DFT results

DD-PBE0 + transition-state theory with r²SCAN prefactors gives interstitial H in amorphous In-Ga-Zn-O with an In:Ga:Zn atomic ratio of 3:2:1 (mean over sites) (remark: a learned potential made the glass; not checked against measurements; in r2SCAN it would probably ionise first at some sites) a log10 rate constant (s⁻¹) at 100 °C for M–H → M′–H transfer over the lowest barrier, q = -1 of 2.9, a log10 rate constant (s⁻¹) at 250 °C for M–H → M′–H transfer over the lowest barrier, q = -1 of 5.8 and a log10 rate constant (s⁻¹) at 400 °C for M–H → M′–H transfer over the lowest barrier, q = -1 of 7.4.

r²SCAN + transition-state theory predicts that an O vacancy holding one H in amorphous In-Zn oxide (In:Zn = 5:1) (mean over sites) (remark: a learned potential made the glass; not checked against measurements; only 10 of 21 sites gave a value; in r2SCAN it would probably ionise first at most sites) has a log10 rate constant (s⁻¹) at 100 °C for M–H → M′–H transfer over the lowest barrier, q = +1 of -7.8, a log10 rate constant (s⁻¹) at 250 °C for M–H → M′–H transfer over the lowest barrier, q = +1 of -1.8 and a log10 rate constant (s⁻¹) at 400 °C for M–H → M′–H transfer over the lowest barrier, q = +1 of 1.5.

HSE06 (relaxed in HSE06) + transition-state theory with r²SCAN prefactors gives hydrogen substituting for oxygen (H_O) in amorphous InGaZnO₄ generated with a cooling rate of 3 K/ps (mean over sites) (remark: a learned potential made the glass; not checked against measurements; in r2SCAN it would probably ionise first at some sites) a log10 k_hop(100 °C) in s⁻¹, minimum-E_a transfer of H from a metal cation to a lattice oxygen giving OH, charge state +1 of -3.5, a log10 k_hop(250 °C) in s⁻¹, minimum-E_a transfer of H from a metal cation to a lattice oxygen giving OH, charge state +1 of 1.4 and a log10 k_hop(400 °C) in s⁻¹, minimum-E_a transfer of H from a metal cation to a lattice oxygen giving OH, charge state +1 of 4.1.